{"formula": "AsCdLi", "sg": "R-3m", "xc": "r²SCAN+rVV10", "lowest q = 0 optical phonon frequency ν_opt (minus sign if imaginary) [cm-1]": 35.70}
{"formula": "AgSbSn", "sg": "F-43m", "xc": "PET-OMAD-S (machine-learned potential)", "remark": "without LO-TO splitting", "maximum zone-center phonon frequency (no LO-TO splitting) [cm-1]": 105}
{"formula": "W2TiMoS8", "sg": "P3m1", "xc": "rev-vdW-DF2", "remark": "doubtful: it includes the strain energy of another functional's geometry", "formation energy [eV atom⁻¹]": -1.1}
{"formula": "GeScSbSe", "sg": "P3m1", "xc": "r²SCAN+D3(BJ)", "formation energy [eV atom⁻¹]": -0.7}
{"formula": "CsLiMgS2", "sg": "C2/m", "xc": "PBEsol", "remark": "without LO-TO splitting", "maximum zone-center phonon frequency (no LO-TO splitting) [cm-1]": 418}
{"formula": "LaInSe2", "sg": "Pmn21", "xc": "HISS", "bulk modulus B0 [GPa]": 55}
{"formula": "ordered AlAs0.2Sb0.8", "sg": "I-4", "case": "under 1.5 GPa", "xc": "PBEsol", "atomic volume [Å^3/atom]": 27}
{"formula": "Al3N2P", "sg": "P3m1", "xc": "SevenNet-0 (machine-learned potential)", "remark": "without LO-TO splitting", "maximum zone-center phonon frequency (no LO-TO splitting) [cm-1]": 719}
{"formula": "AgBaBr2I", "sg": "C2/m", "xc": "PET-OMat-S (machine-learned potential)", "bulk modulus B0 [GPa]": 20}
{"formula": "AgPdTi2", "sg": "Fm-3m", "case": "with the lattice vectors of Sc2PdAg", "xc": "r²SCAN", "electronic DOS in a window of about ±0.2 eV centered on the Fermi energy [states/eV per atom]": 0.930, "⟨vF⟩ [10⁵ m/s]": 3.337, "spin polarization near EF [%]": 23.78, "largest on-site spin moment [μ_B]": 1.097}
{"formula": "AlGaSe3", "sg": "R32", "xc": "PET-OMAD-S (machine-learned potential)", "remark": "without LO-TO splitting", "maximum zone-center phonon frequency (no LO-TO splitting) [cm-1]": 308}
{"formula": "C2CoSc", "sg": "Amm2", "xc": "SevenNet-l3i5 (machine-learned potential)", "remark": "without LO-TO splitting", "maximum zone-center phonon frequency (no LO-TO splitting) [cm-1]": 1326}
{"formula": "Ga2Ru", "sg": "Fddd", "xc": "PBEsol", "atomic volume [Å^3/atom]": 14}
{"formula": "Al2BGaSb4", "sg": "Pm", "xc": "GW (G0W0@HSE06)", "calculated energy band gap [eV]": 1.0}
{"formula": "BaAg4Sb2", "sg": "R-3m", "case": "on the lattice of SrAg4Sb2", "xc": "PBEsol", "lowest q = 0 optical phonon frequency ν_opt (minus sign if imaginary) [cm-1]": 43.27}
{"formula": "AcAg2LaSe4", "sg": "P2/m", "xc": "PBEsol", "direction-averaged hole mass mh (harmonic mean) [m_e]": 0.393, "shear modulus (VRH average) [GPa]": 15.42, "E_VRH [GPa]": 42.52, "VRH Poisson's ratio": 0.379, "polycrystalline longitudinal sound velocity [km/s]": 3.279}